{"formula": "Zr2Ru6B", "sg": "Fm-3m", "case": "(211) surface", "xc": "PBEsol", "E_vac − EF [eV]": 4.42}
{"formula": "LaZr6Ni7In3Bi4", "sg": "R3", "xc": "r2SCAN", "shear modulus G [GPa]": 64, "Young's modulus (Y) [GPa]": 161}
{"formula": "Sc3SiN2", "sg": "P63/mmc", "xc": "Meep, on r²SCAN", "ER of the wire-grid polarizer (WGP) at 365 nm [dB]": 17.9, "365 nm transmittance as a wire-grid polarizer [%]": 64}
{"formula": "Y2Hf3N6", "sg": "C2/m", "xc": "r2SCAN", "formation enthalpy [eV/atom]": -1.91}